Calculated properties

PtSe2Br2, neutral Se_Br in a sheet, 20-atom supercell, referenced to the pure elements by DFT (PBEsol) → defect formation enthalpy ΔHf 1.4 eV